DFT results

- formation of SiCl2N(C(CH3)(NCH(CH3)2))(CH(CH3)2)* and Cl* from SiCl3N(C(CH3)(NCH(CH3)2))(CH(CH3)2)* on the CoSi2(111) surface terminated by Si atoms: optB88-vdW//rev-vdW-DF2 (remark: the same calculation in rev-vdW-DF2 missed its lab check; a lower, chelated state may have been missed) activation barrier from the adsorbed reactant 1.20 eV
- α-Al2O3 [R-3c], Zn_Al, defect charge -1, concentration 1e20 cm⁻³, carrier-phonon scattering not included: r2SCAN + T-matrix and Boltzmann transport (remark: this method missed its lab check on dopants that give free carriers) mean phonon-defect scattering rate from the mass change alone (2 THz) 0.16 ns⁻¹, mean phonon-defect scattering rate from the mass change alone (3 THz) 1.1 ns⁻¹, mean phonon-defect scattering rate from the mass change alone (4 THz) 5.0 ns⁻¹, mean phonon-defect scattering rate from the mass change alone (6 THz) 92 ns⁻¹, mean phonon-defect scattering rate from the mass change alone (8 THz) 85 ns⁻¹, mean phonon-defect scattering rate from the mass change alone (12 THz) 38 ns⁻¹
- rutile-type TiO2 with 1 Sn substituted for Ti per 8 formula units, fully strained epitaxial (110) film on SnO2, monoclinic Cm phase, ideal rutile axes, a ≤ b: r2SCAN+rVV10 (remark: this method missed its lab check; the cell is polar, so this may be a frozen ferroelectric's response; r2SCAN+rVV10 missed a lab check of how strain shifts anatase's soft mode; undoped rutile TiO2 comes out much too soft) soft-mode frequency along a 197 cm-1, soft-mode frequency along b 197 cm-1, soft-mode frequency along c 134 cm-1, soft-mode share of the ionic permittivity along a 0.23, soft-mode share of the ionic permittivity along b 0.23, soft-mode share of the ionic permittivity along c 0.30
- gas-phase ligand-exchange reaction TaCl5 + Al(C2H5)3 → Ta(C2H5)Cl4 + Al(C2H5)2Cl: ωB97X-D3(BJ) Ta-C distance (new bond in the first product) 2.13 Å, Ta-C Mayer bond order (new bond in the first product) 1.06, Hirshfeld charge on the Ta in the first product 0.62 e, Al-Cl distance (new bond in the second product) 2.11 Å, Al-Cl Mayer bond order (new bond in the second product) 1.14, Hirshfeld charge on the Al in the second product 0.56 e
- Si(100)-(2×1) slab fully Cl-capped at the dimers, one Cl per dimer atom, etch step (*Si)2(*SiCl)SiCl → the surface without it + SiCl2(g) (SiCl2 leaving, with its neighbour's Cl), periodic surface cell, 1.18 nm² in area: HSE06-D3(BJ)//r2SCAN+rVV10 (remark: not checked against measurements) reaction energy (to the separated products, at the best site found) 5.78 eV
- gas-phase dissociative ionization e⁻ + ZnCl(OMe) → ZnCl⁺ + OCH3 + 2 e⁻: ωB97M-V//ωB97X-D3(BJ) (remark: not checked against measurements) thermochemical threshold energy at 0 K 12.30 eV
- gas-phase dissociation TiCpCl → TiCp + Cl: B2GP-PLYP-D3(BJ)//ωB97X-D3(BJ) (remark: not checked against measurements; a ground state's spin is unsure) bond dissociation energy at 0 K 5.49 eV
- β-Si3N4 [P6_3/m], B_Si-C_N complex, charge +1, C1 symmetry, local vibrational mode: the highest of 3: r2SCAN (remark: may lie within the host's longitudinal optical band) isotope shift of the harmonic wavenumber (¹⁰B in place of ¹¹B at the defect's B) 28.1 cm-1, isotope shift of the harmonic wavenumber (¹⁵N in place of ¹⁴N at an N 1.48 Å from the defect's B) -7.3 cm-1
- reaction C2H6* → 2 CH3* on Si-terminated hexagonal MoSi2(10-11): optB88-vdW//rev-vdW-DF2 (remark: the same calculation in rev-vdW-DF2 missed its lab check; only an estimate, as no saddle converged) activation barrier from the adsorbed reactant 2.40 eV, energy of the transition state relative to the gas-phase reactant 2.09 eV
- gaseous SnH2(PH3), name: dihydrido(phosphine)tin: ωB97M-V without VV10//ωB97X-D3(BJ) (remark: not checked against measurements) mean static electronic polarizability 12.4 Å³
- amorphous SiO2 with 4.1 OH per nm², inhibitor layer of phenylphosphonic acid (bound by PhPO3H2 + OH* → PC6H6O3* + H2O), 1.45 nm² cell: ωB97M-V//r2SCAN+rVV10 (remark: r2SCAN+rVV10 missed its lab check on layers' densities and losses; one patch of a glass that a learned potential made; the slab has a lower form) reaction energy per added molecule (from 0 to 0.7 per nm²) -0.93 eV, reaction energy per added molecule (from 0.7 to 1.4 per nm²) -0.86 eV, reaction energy per added molecule (from 1.4 to 2.1 per nm²) -1.40 eV, reaction energy per added molecule (from 2.1 to 2.8 per nm²) -0.60 eV, reaction energy per added molecule (from 2.8 to 3.4 per nm²) -0.50 eV, reaction energy per added molecule (from 3.4 to 4.1 per nm²) -0.12 eV
- wurtzite-type GaN with lutetium substituted on 8.33% of the cation sites, (0001) layer biaxially strained by -3%, one quasi-random Ga44Lu4N48 structure, one polar domain: r2SCAN+rVV10 clamped-ion piezoelectric constant e33 -0.99 C/m², internal-strain part of the piezoelectric constant e33 1.49 C/m², clamped-ion elastic constant C33 481 GPa
- B at the Σ9 (221)[1-10] symmetric tilt grain boundary in fcc Ir, interstitial, 1.13 solute atoms per nm²: r2SCAN shortest B-Ir distance 2.09 Å, Bader charge of the B solute 0.34 e, expansion normal to the boundary, relative to the clean one 0.04 Å
- the gas-phase reaction Co(SiCl3)(CO)4 → Co(CO)4 + SiCl3: ωB97M(2)//PBE0-D3(BJ) (remark: not checked against measurements; far from the other functionals) bond dissociation enthalpy at 298 K 344.8 kJ/mol
- InP [F-43m], 1/2[110](001) slip, cut between adjacent atomic planes with a spacing of 1.48 Å: LDA on r2SCAN geometries (remark: not checked against measurements) unstable stacking fault energy (relaxed only along the normal) 1761 mJ/m²
- gaseous FeH(CO)⁺, quintet, cation of: carbonylhydridoiron: ωB97X-D3(BJ) Hirshfeld charge on the Fe atom 0.76 e, Hirshfeld charge on the H atom -0.06 e, Hirshfeld charge on the carbonyl ligand 0.30 e, Hirshfeld spin population on the Fe atom 3.84, Hirshfeld spin population on the H atom 0.11, Hirshfeld spin population on the carbonyl ligand 0.05
- amorphous InGaZnO_x (In/Ga/Zn molar ratio 1/2/1), O atom (of those within 4 Å) whose 1s level changes most at an O vacancy (charge 0): HSE06 ΔSCF on r2SCAN geometries (remark: not checked against measurements; a learned potential made the glass; some sites include a lasting rearrangement of the glass) core-level O 1s binding-energy shift (relative to its element's mean in the defect-free film, mean over 16 sites) -0.25 eV, core-level O 1s binding-energy shift (relative to its element's mean in the defect-free film, lowest of 16 sites) -1.20 eV, core-level O 1s binding-energy shift (relative to its element's mean in the defect-free film, highest of 16 sites) 0.67 eV, scatter (1σ) of the core-level O 1s binding-energy shift (over 16 sites) 0.63 eV, core-level O 1s binding-energy shift (relative to its element's mean in the defect-free film, mean over the 4 sites where it's bonded to 2 Ga and 1 Zn) 0.10 eV, core-level O 1s binding-energy shift (relative to its element's mean in the defect-free film, mean over the 4 sites where it's bonded to 1 In, 1 Ga and 1 Zn) -0.87 eV
- C [Fd-3m], Au on C's site: r2SCAN Bader charge of the Au atom (defect charge +2) 0.58 e, Bader charge of the Au atom (defect charge -1) 0.35 e, Bader charge of the Au atom (defect charge -2) 0.25 e
- bare Ru(0001) surface, O atom (in MoO2; bonded to Mo) of the adsorbed product of the step MoO2Cl* → MoO2* + Cl* (earlier: MoO2Cl2 dissociates at its bond to Cl), areal coverage of 0.99 per square nanometer: PBEsol ΔSCF on r2SCAN+rVV10 geometries (remark: its lab check passed, but had no case like this; the product may have lower forms) core-level O 1s binding energy (from the Fermi level, calibrated to one measured line) 529.11 eV
- gas-phase dissociative electron attachment e⁻ + AlH2Et → AlH2 + C2H5⁻: ωB97M-V//ωB97X-D3(BJ) (remark: not checked against measurements) thermochemical threshold energy at 0 K 3.57 eV
- Mo((CH3)3CN)2(N(CH3)2) adsorbed on Mo(321): rev-vdW-DF2 (remark: this method missed its lab check) formation energy (against Mo(s), CH4(g), NH3(g) and H2(g)) 3.32 eV
- layered hexagonal (held flat) Al0.83Sc0.17N with Y on 16.7% of the cation sites, stress-free, one quasi-random Al32Sc8Y8N48 cell: r2SCAN (remark: not checked against measurements) energy relative to the wurtzite phase 158.5 meV per formula unit
- HfO2/SiO2 dielectric stack on the (001) surface of Si0.75Ge0.25 constrained in plane to the Si lattice constant, Si atom (bonded to 1 P at 2.29 Å, 2 Si at 2.37 to 2.38 Å and 1 Ge at 2.40 Å; bonded to the added P; 1.8 Å into the Si0.75Ge0.25 from the Si0.75Ge0.25/SiO2 interface at the channel's upper face) at a Si dangling bond (backed by one Ge, one O and one Si) with P in place of the Si (charge 0; 0.5 Å into the Si0.75Ge0.25 from the Si0.75Ge0.25/SiO2 interface at the channel's upper face) in a stack: r2SCAN ΔSCF on HSE06 geometries (remark: atoms' shifts narrowly missed their lab check; one small model of the interface; the alloy is an ordered stand-in; the frozen core made Si's shifts 12% too large in test molecules) core-level Si 2p binding-energy shift (relative to the mean line inside the Si0.75Ge0.25 without the defect) 0.11 eV
- the gas-phase reaction Os(PF3)3 → Os(PF3)2 + PF3: a collision-limit estimate on PBE0-D3(BJ) (remark: not checked against measurements; a ground state's spin is unsure) log10 of an upper bound on the high-pressure rate constant in s⁻¹ (200 °C) -5.0, log10 of an upper bound on the high-pressure rate constant in s⁻¹ (300 °C) -0.8, log10 of an upper bound on the high-pressure rate constant in s⁻¹ (400 °C) 2.1